Computed values

crystal  symmetry  method  remark  result  measured
HgPbSSe  Pmm2  PBEsol  without LO-TO splitting  top zone-centre optical mode 213 1/cm  -
wurtzite SiC  -  PBEsol  -  ΔE_f -0.3 eV/atom  SiC (phase not stated): formation enthalpy = -66.98 kJ/mol (298 K)